Simulation summary

orthorhombic Li2H6SO3 (space group Amm2, no. 38); RPA@r²SCAN; E_f: -1.12 eV/atom
Ti4RuAg (space group P4/mmm); HSE03; volume: 16.2 Å³ per atom
orthorhombic titanium palladium boride Ti2PdB2 (space group Cmmm, no. 65); SevenNet-0 (machine-learned potential) (remark: doubtful: it relaxed to a cell whose proportions differ from the given one's by over 8%); shear modulus (VRH average): 71.95 GPa; polycrystalline Young's modulus (Hill): 188.5 GPa; Hill-averaged Poisson ratio: 0.310; longitudinal acoustic velocity (polycrystalline average): 6.304 km s⁻¹; polycrystalline transverse sound velocity: 3.307 km s⁻¹; Debye temperature (elastic): 490.8 K
hexagonal Hf-Ag-In compound HfAgIn (space group P6_3/mmc, no. 194); HSE06 (remark: doubtful: it includes the strain energy of another functional's geometry); E_f: -0.10 eV/atom
rhombohedral cadmium lanthanum vanadium oxide CdLa2VO6 (space group R-3, no. 148); PBEsol; min. optical phonon freq. at Γ (imag. as negative): 76.08 cm-1
trigonal HfSn3SSe7 (space group P3m1, no. 156), -1.2% biaxial strain in the (0001) plane; rVV10; elastic strain energy: 2.757 meV/atom; mean in-plane stress σ∥ (positive = tensile): -1.425 GPa
rhombohedral Ba4N2HBr (space group R-3m, no. 166), +0.75% biaxial strain in the (0001) plane; LDA; theoretical Eg^dir: 1.068 eV
tetragonal Co-Ni-Ag-Al compound CoNi2AgAl4 (space group P4/mmm, no. 123); PBEsol; electron-phonon resistivity at 300 K: 11.5 micro-ohm cm